DFT (r2SCAN) run on cubic AlSc [Pm-3m], suspended 0.45 nm diameter [110]-oriented nanowire, wire stoichiometry Al2Sc2, 4 atoms in the 1D unit cell (remark: magnetic here, unlike the bulk, perhaps spuriously) finished: average bond length change upon relaxation from the ideal cut = -4.2 %, maximum internuclear distance across the wire = 2.7 angstrom
DFT (r2SCAN) run on trigonal tantalum heminitride [P-3m1], suspended 0.46 nm diameter [0001]-oriented nanowire, wire stoichiometry Ta4N2, 6 atoms in the 1D unit cell (remark: magnetic here, unlike the bulk, perhaps spuriously) finished: average bond length change upon relaxation from the ideal cut = -7.1 %, maximum internuclear distance across the wire = 3.1 angstrom
DFT (r2SCAN) run on hexagonal dipalladium silicide [P-62m], suspended 0.96 nm diameter [2-1-10]-oriented nanowire, wire stoichiometry Pd22Si11, 33 atoms in the 1D unit cell (remark: partly reconstructed from the ideal cut) finished: average bond length change upon relaxation from the ideal cut = -1.6 %, maximum internuclear distance across the wire = 8.4 angstrom